formula	space group	system	method	remark	result
one Li adatom on freestanding perfect 1H-WSe2 monolayer with the in-plane lattice expanded by 4% biaxially	-	-	RPBE on r2SCAN+rVV10 geometries	the same calculation in r2SCAN+rVV10 missed its lab check	binding energy (at its deepest site, against the free atom, positive if bound) 1.28 eV; energy relative to the free atom (at the transition state for passing through) 1.18 eV
hafnium(IV) oxide	Pca21, No. 29	gold at an interstitial site, in the lowest form on its migration path	GGA-PBEsol	a rival form or path lies close; not checked against measurements	lowest principal value of the elastic dipole (positive if it expands the crystal) (charge +3, Fermi level at the valence band top) 21.9 eV; middle principal value of the elastic dipole (positive if it expands the crystal) (charge +3, Fermi level at the valence band top) 25.2 eV; highest principal value of the elastic dipole (positive if it expands the crystal) (charge +3, Fermi level at the valence band top) 45.0 eV
anatase titanium(IV) oxide	-	hydrogen–aluminum complex (H_i–Al_Ti), charge 0, C1 symmetry, local vibrational mode: the 2nd highest of 2, a bend or wag of H across its bond to O	PBEsol at r2SCAN's lattice	-	harmonic wavenumber 912 cm-1
Σ19 (331)[1-10] symmetric tilt grain boundary in diamond-cubic Ge	-	-	HSE	not checked against measurements; may not be converged	work of separation 2.24 J/m²
InGaZnO4 (amorphous, quench rate = 270 K/ps)	-	O atom (bonded to 2 In and 2 Zn; 3.86 Å from the defect) at interstitial H (charge -1; as a hydroxyl; nearest metals Ga at 2.5 Å, In at 2.7 Å, Zn at 3.0 Å, In at 3.4 Å and In at 3.5 Å)	LAK on r2SCAN geometries	such values missed their lab check; a learned potential made the glass; it may ionize in a larger cell; metals trap two of the electrons, and in HSE06 such forms are almost never as stable as charge +1	quadrupole coupling C_Q of ¹⁷O -1.13 MHz
a-Al2O3 with a surface OH coverage of 7.2 per nm²	-	reaction [C6H5N]H* + Mo(NtBu)2(NMe2)2 → [C6H5N]Mo(NtBu)2(NMe2)* + HNMe2 (Mo(NtBu)2(NMe2)2 = bis(tert-butylimido)bis(dimethylamido)molybdenum) at a full inhibitor layer of aniline (bound by aniline + OH* → C6H6N* + H2O; 4.5 per nm²), less one molecule per cell,, 1.11 nm² cell, gas at 10 Pa	transition-state theory on optB88-vdW//r2SCAN+rVV10	not checked against measurements; crowded by its periodic images; one patch of a glass that a learned potential made; the slab has a lower form; with estimated vibrations	log10 of the net rate per site in s⁻¹, ignoring competing reactions (150 °C) -25.3; log10 of the net rate per site in s⁻¹, ignoring competing reactions (250 °C) -21.6; log10 of the net rate per site in s⁻¹, ignoring competing reactions (350 °C) -19.0
bare Cu(111)	-	reaction CF3C2H4SH → C3H4F3S* + H* (by C-H scission), 0.88 nm² cell, gas at 10 Pa	transition-state theory on r2SCAN+rVV10	this method missed its lab check on sticking probabilities; assumes that the H is carried off; with estimated vibrations	log10 of the net rate per site in s⁻¹, ignoring competing reactions (150 °C) -4.7; log10 of the net rate per site in s⁻¹, ignoring competing reactions (250 °C) -3.9; log10 of the net rate per site in s⁻¹, ignoring competing reactions (350 °C) -3.3; log10 of the net rate per site in s⁻¹, ignoring competing reactions (450 °C) -2.9
quartz (silicon(IV) oxide)	P3221, No. 154	copper at the silicon position, charge 0, spin 3/2, about C2 symmetry, nucleus: O with 1 Si at 1.63 Å and 1 Cu at 1.78 Å, 1.78 Å from the atom with the most spin, mean of 2 alike	HSE	-	net p spin on the atom (in its PAW sphere) 0.351 electrons